In2Ga2STe3 (space group R3m) by AM05 (remark: doubtful: it includes the strain energy of another functional's geometry) => ΔE_f -0.3 eV per atom
titanium disulfide (space group P63mc, No. 186), atomically thin sheet, 1-layer slab by r2SCAN+D3(BJ) => ΔE_f -1.5 eV per atom